DFT results

We ran HSE06 on germanium at the silicon position in silicon-oxygen glass (33.3 at.% Si and 66.7 at.% O) (mean over sites) (remark: this method failed its lab check; a learned potential made the glass; HSE06 spreads holes too much in silica) and found that its (0/−) acceptor level above the valence band is 6.76 eV, its (0/−) acceptor level below the conduction band is 0.73 eV, its (−/2−) double acceptor level above the valence band is 6.44 eV, its (−/2−) double acceptor level below the conduction band is 1.05 eV, its (0/2−) transition level above the valence band is 6.60 eV and its (0/2−) transition level below the conduction band is 0.89 eV. When interstitial Na in amorphous TeO2 (mean over sites) is calculated with HSE06 (remark: this method failed its lab check; a learned potential made the glass; the carrier often lies away from the defect), the (+/0) donor level above the valence band is 3.11 eV and the (+/0) donor level below the conduction band is 0.82 eV. We ran HSE06 on a potassium interstitial in aluminum-oxygen glass (40 at.% Al and 60 at.% O) (mean over sites) (remark: this method failed its lab check; a learned potential made the glass; the carrier often lies away from the defect) and found that its (+/0) donor level above the valence band is 5.28 eV and its (+/0) donor level below the conduction band is 0.18 eV. When a missing oxygen atom in aluminum-nitrogen-oxygen glass (42.9 at.% Al, 14.3 at.% N and 42.9 at.% O) (mean over sites) is calculated with HSE06 (remark: this method failed its lab check in oxides; a learned potential made the glass), the (2+/+) double donor level above the valence band is 3.43 eV, the (2+/+) double donor level below the conduction band is 1.14 eV, the (+/0) donor level above the valence band is 2.53 eV, the (+/0) donor level below the conduction band is 2.04 eV, the (2+/0) transition level above the valence band is 2.98 eV and the (2+/0) transition level below the conduction band is 1.59 eV. When interstitial Li in amorphous LaAlO3 (mean over sites) is calculated with HSE06 (remark: this method failed its lab check; a learned potential made the glass), the (+/0) donor level above the valence band is 4.66 eV and the (+/0) donor level below the conduction band is 0.60 eV. We ran r2SCAN on fluorine at the oxygen position in titanium-oxygen glass (33.3 at.% Ti and 66.7 at.% O) (mean over sites) (remark: the same calculation in HSE06 failed its lab check; a learned potential made the glass) and found that its (+/0) donor level above the valence band is 2.87 eV, its (0/−) acceptor level above the valence band is 2.88 eV and its (+/−) transition level above the valence band is 2.88 eV. When a missing oxygen atom in indium-gallium-zinc-oxygen glass (14.3 at.% In, 14.3 at.% Ga, 14.3 at.% Zn and 57.1 at.% O) (mean over sites) is calculated with HSE06 (remark: this method failed its lab check; a learned potential made the glass; often metastable), the (2+/0) transition level above the valence band is 2.85 eV and the (2+/0) transition level below the conduction band is -0.16 eV. We ran HSE06 on Co on Ge's site in amorphous GeO2 (mean over sites) (remark: this method failed its lab check; a learned potential made the glass) and found that its (+/0) donor level above the valence band is 0.70 eV, its (+/0) donor level below the conduction band is 4.53 eV, its (0/−) acceptor level above the valence band is 2.50 eV, its (0/−) acceptor level below the conduction band is 2.72 eV, its (−/2−) double acceptor level above the valence band is 4.66 eV and its (−/2−) double acceptor level below the conduction band is 0.56 eV. When O vacancy in amorphous Si4O5N2 (mean over sites) is calculated with HSE06 (remark: this method failed its lab check in oxides; a learned potential made the glass; HSE06 spreads holes too much in silica), the (−/2−) double acceptor level above the valence band is 4.18 eV, the (−/2−) double acceptor level below the conduction band is 1.27 eV, the (2+/0) transition level above the valence band is 0.72 eV, the (2+/0) transition level below the conduction band is 4.73 eV, the (0/2−) transition level above the valence band is 4.47 eV and the (0/2−) transition level below the conduction band is 0.99 eV. We ran r2SCAN on a copper interstitial in niobium-oxygen glass (28.6 at.% Nb and 71.4 at.% O) (mean over sites) (remark: the same calculation in HSE06 failed its lab check; a learned potential made the glass) and found that its (3+/2+) triple donor level above the valence band is 0.66 eV, its (2+/+) double donor level above the valence band is 1.79 eV, its (+/0) donor level above the valence band is 3.07 eV, its (0/−) acceptor level above the valence band is 3.15 eV and its (+/−) transition level above the valence band is 3.12 eV. We ran HSE06 on tungsten at the yttrium position in yttrium-oxygen glass (40 at.% Y and 60 at.% O) (mean over sites) (remark: this method failed its lab check; a learned potential made the glass) and found that its (0/−) acceptor level above the valence band is 4.31 eV, its (0/−) acceptor level below the conduction band is 0.85 eV, its (2+/0) transition level above the valence band is 3.54 eV, its (2+/0) transition level below the conduction band is 1.61 eV, its (+/−) transition level above the valence band is 4.01 eV and its (+/−) transition level below the conduction band is 1.14 eV. We ran HSE06 on bromine at the oxygen position in tin-oxygen glass (33.3 at.% Sn and 66.7 at.% O) (mean over sites) (remark: this method failed its lab check; a learned potential made the glass; only 3 of 6 sites gave a value; often metastable; the carrier often lies away from the defect) and found that its (+/−) transition level above the valence band is 2.86 eV and its (+/−) transition level below the conduction band is -0.57 eV.